Simulation summary

When orthorhombic PdRh2Si3 [P212121] is calculated with DFT (r2SCAN), the ρ is 7.79 g/cm^3, the decomposition energy (negative if stable) is -11 meV per atom, the energy of cohesion is 5.60 eV per atom and the density of states at the Fermi energy is 0.11 per eV per atom.

We ran DFT (r2SCAN) on Ti4CoIr [P4/mmm] and found that its ρ is 8.17 g/cm^3, its decomposition energy (negative if stable) is 85 meV per atom, its energy of cohesion is 5.56 eV per atom and its density of states at the Fermi energy is 0.74 per eV per atom.